Crystal	Symmetry	Case	Theory	Remark	Result
a-SiO2 with 4.1 surface OH sites per nm²	-	band of the bend of OH bonded to Si (mixed with the Si-O stretch of OH bonded to Si; 2 modes per cell) at the reacting site before the step O-H* + O-HfI3* → (O)2HfI2* + HI (earlier: HfI4 binds at O-H and loses I as HI), 1.5 nm² per periodic cell	r²SCAN+rVV10	not checked against measurements; one small patch, and a learned potential made the glass	IR intensity per cell with the field normal to the surface 29 km/mol
beta-gallium oxide	C2/m	iridium substitutional on gallium (Ir_{Ga}), lowest-energy structure taken separately for each charge	DD-r²SCAN	the supercell may bias an open shell's anisotropy; not checked against measurements	rate of change of the formation energy with equibiaxial tensile strain in (001), charge +1, Fermi level at the top of the valence band -46 meV/%; first derivative of the defect formation energy with respect to tensile strain, [100] uniaxial stress, q = +1, Fermi level pinned at the top of the valence band 5 meV/%
polar orthorhombic (Pca21) ZrO2	-	(101) film at -3% biaxial strain, uniform polarization reversal with the polar and spacer layers swapping roles	HSE06 on r²SCAN+rVV10 geometries	not checked against measurements; may be too low, as this method's own top may lie elsewhere	barrier height for polarization switching 10.8 meV per formula unit
GaAs	F-43m	N on As's site at the perfect screw dislocation, Burgers vector 1/2⟨110⟩, line along ⟨110⟩, core structure: glide set, reconstructed with a double period, one defect per 16.0 Å of line	r2SCAN	this method missed its lab check in Si	segregation energy to the dislocation for charge state 0, sign chosen so that positive means attraction 0.54 eV